DFT results

compound & space group & system & functional & E$_{f}$ [eV per atom] \\
\hline
Ni$_{2}$WO$_{6}$ & P-3 & - & r²SCAN+U & -1.50 \\
Li$_{3}$Be$_{2}$(PO$_{4}$)F$_{4}$ & C2 & non-spin-polarized & r2SCAN meta-GGA & -2.98 \\
Zn2ZrGeN4 & Pm & - & r2SCAN meta-GGA & -0.69 \\
Rb$_{3}$AgO & Pm-3m & - & r2SCAN meta-GGA & -0.58 \\
BaTa$_{3}$Zn$_{5}$ & I4/mmm & - & r2SCAN meta-GGA & -0.08 \\
YMoO3 & R3c & - & r²SCAN+U & -2.93 \\
Cs$_{4}$OI$_{2}$ & I4/mmm & - & r2SCAN meta-GGA & -1.52 \\
HfGe$_{3}$ & Cmcm & - & r2SCAN meta-GGA & -0.32 \\
AgGa$_{4}$P$_{3}$Se$_{2}$ & Cmc2$_{1}$ & - & r²SCAN+rVV10 & -0.49 \\
Fe5GeSi4 & P212121 & - & r2SCAN meta-GGA & -0.18 \\
YScO$_{2}$(O$_{2}$) & P-1 & - & r2SCAN meta-GGA & -3.16 \\
LaMnFeCrN$_{4}$ & P2$_{1}$/c & - & r2SCAN meta-GGA & -0.80 \\